Computed values

- monoclinic Ac2 O3 (space group C2/m, #12), temperature: 300: Boltzmann equation in r2SCAN avg. lattice thermal conductivity (LTC) at 300 K with the r2SCAN meta-GGA 1.67 W/mK, smallest eigenvalue of the κL tensor at 300 K (r2SCAN-BTE) 1.37 W/mK, ratio of maximum to minimum directional lattice thermal conductivity at 300 K from the Boltzmann transport equation with the r2SCAN functional 1.60, average frequency-normalised phonon linewidth at 300 K (Boltzmann transport, r2SCAN) 4.50 %, off-diagonal share of the lattice thermal conductivity at 300 K from r2SCAN Boltzmann transport 28.00 %
- tetragonal Be1 Cd4 S5 (space group I-4, #82): r²SCAN shear modulus of elasticity 23 GPa, Young's modulus (Y) 62 GPa
- Mg3Zn(O2)4 (space group R-3), temperature: 300: Boltzmann equation in r2SCAN avg. lattice thermal conductivity (LTC) at 300 K with the r2SCAN meta-GGA 15.0 W/mK, smallest eigenvalue of the κL tensor at 300 K (r2SCAN-BTE) 14.84 W/mK, ratio of maximum to minimum directional lattice thermal conductivity at 300 K from the Boltzmann transport equation with the r2SCAN functional 1.03, average frequency-normalised phonon linewidth at 300 K (Boltzmann transport, r2SCAN) 1.10 %, off-diagonal share of the lattice thermal conductivity at 300 K from r2SCAN Boltzmann transport 3.00 %
- monoclinic Hg2 Mo1 O4 (space group C2/c, #15): r2SCAN with independent particles and HSE06's gap, where absorption reaches 1 per μm (remark: by direct transitions alone, 0.46 eV above the indirect gap) threshold energy hν for an absorption coefficient of 1 per micron 3.62 eV
- Ba2N (space group I4/mcm): r2SCAN+rVV10 smallest principal plasma frequency ħω_p 1.64 eV, Ep,mid/Ep,max of the three principal plasma energies 0.74, integrated solar absorptance A_sol of an optically flat surface 74 %, visible light transmittance of a film 10 nm thick 53 %, plasmonic quality factor −ε1/ε2 at 1550 nm 0.00, reflectance at 1550 nm 10 %
- tetragonal Ba3 Nb2 O7 (space group I4/mmm, #139): r²SCAN rms electron velocity at the Fermi level 5.29 10⁵ m/s, plasma frequency along the a axis 3.99 eV, plasma frequency along the b axis 3.99 eV, c-axis plasma frequency 0.94 eV
- GeSb4Se4 (space group P-3m1): r2SCAN+rVV10 V/N 27.2 Å3/atom
- monoclinic K2 Na1 O8 Tl1 Zn6 (space group P21, #4): r²SCAN mass density 5.15 g cm⁻³, decomposition energy (negative if stable) 43 meV/atom
- Ir2Pt4InSn (space group P4/mmm): r²SCAN V/N 15.9 Å3/atom
- CaZr2MoIn2 (space group P4/mmm), spin-orbit: if heavy: anisotropic Eliashberg theory in r2SCAN anisotropic Eliashberg Tc with the r2SCAN functional (incl. SOC correction, if any) 1.6 K
- tetragonal CmVO4 (space group I41/amd, #141): Boltzmann equation in r2SCAN+U coherence fraction κC/κL at 300 K (r2SCAN+U, BTE) 3.67 %, mean relative phonon linewidth at 300 K (r2SCAN+U) 2.1 %
- HgCd3As2Br2 (space group Pmma): HSE calculated Eg 1.81 eV